r2SCAN + Landauer transport predicts that Mn at the Σ9 (114)[11̄0] symmetric tilt grain boundary in bcc Mo (taking the place of molybdenum atoms, 2.37 solute atoms per square nanometre) (remark: this method missed its lab check on pure metals' clean boundaries; what a magnetic solute adds depends strongly on the functional; the functionals differ on the solute's moment; may not be converged) has a ΔRA relative to the clean boundary of -0.010 fΩ m², an ASR (area-specific resistance) of 0.881 fΩ m², a mean electron reflection probability of 52.0 % and a Landauer conductance per unit area of 0.5902 ×10¹⁵ S/m².
r2SCAN + Landauer transport gives Al at the Σ3 (112) symmetric tilt boundary with a [11̄0] tilt axis in fcc copper (taking the place of copper atoms, 3.19 solute atoms per square nanometre) (remark: this method missed its lab check on pure metals' clean boundaries; may not be converged) a ΔRA relative to the clean boundary of 0.073 fΩ m², an ASR (area-specific resistance) of 0.178 fΩ m², a mean electron reflection probability of 16.7 % and a Landauer conductance per unit area of 0.9389 ×10¹⁵ S/m².
LAK + Landauer transport predicts that Cu substituting for Ru at the Σ9 (221)[1-10] symmetric tilt grain boundary in CsCl-type RuAl (1.25 solute atoms per nm²) (remark: the same calculation in r2SCAN missed its lab check on pure metals' clean boundaries; may not be converged) has a ΔRA relative to the clean boundary of 0.234 fΩ m², an ASR (area-specific resistance) of 1.13 fΩ m², a mean electron reflection probability of 61.0 % and a Landauer conductance per unit area of 0.5374 ×10¹⁵ S/m².
PBEsol + Landauer transport gives the N-decorated hcp Ru (10 6̄ 4̄ 1)/(8 6̄ 2̄ 9̄) 70° asymmetric GB (energetically lowest configuration sampled, 3.97 solute atoms per square nanometre) (remark: the same calculation in r2SCAN missed its lab check on pure metals' clean boundaries; the solute changed the boundary's structure; a lower structure may exist) a ΔRA relative to the clean boundary of 0.078 fΩ m², an ASR (area-specific resistance) of 0.841 fΩ m², an electron reflection coefficient R (mean), (10 6̄ 4̄ 1) side incidence of 54.1 %, an electron reflection coefficient R (mean), (8 6̄ 2̄ 9̄) side incidence of 59.7 % and a Landauer conductance per unit area of 0.6767 ×10¹⁵ S/m².
r2SCAN + Landauer transport gives fcc Ir Σ5 (210)[001] symmetric tilt grain boundary with H segregant (interstitially segregated, 3.03 solute atoms per square nanometre) (remark: this method missed its lab check on pure metals' clean boundaries) a ΔRA relative to the clean boundary of -0.015 fΩ m², an ASR (area-specific resistance) of 0.443 fΩ m², a mean electron reflection probability of 47.6 % and a Landauer conductance per unit area of 1.075 ×10¹⁵ S/m².
r2SCAN + Landauer transport predicts that O at the Σ3 (112)[1-10] symmetric tilt grain boundary in fcc Rh (interstitial, 2.83 solute atoms per nm²) (remark: this method missed its lab check on pure metals' clean boundaries; the solute changed the boundary's structure; the functionals differ widely on the added resistance; may not be converged) has a ΔRA relative to the clean boundary of 0.033 fΩ m², an ASR (area-specific resistance) of 0.400 fΩ m², a mean electron reflection probability of 48.1 % and a Landauer conductance per unit area of 1.201 ×10¹⁵ S/m².